compound & space group & system & functional & remark & result \\
\hline
MoZrP & P$\bar{6}$2m & under biaxial strain of -0.8% in the (0001) plane & CHGNet 0.3.0 (machine-learned potential) & - & strain energy per atom 1.141 meV atom⁻¹; direction-averaged in-plane stress σ$_{ip}$ (positive for tension) -1.249 GPa \\
L12 PbPt$_3$ & Pm$\bar{3}$m & - & PBE & doubtful & average v$_F$ 3.050 10⁵ m/s \\
Tl$_3$PBr$_6$ & Fm$\bar{3}$m & at 1 gigapascals & PET-OMAD-S (machine-learned potential) & - & volume per atom 32 A^3/atom \\
AlInPSb & R3m & under biaxial strain of +1% in the (0001) plane & LDA & - & volume per atom 27 A^3/atom \\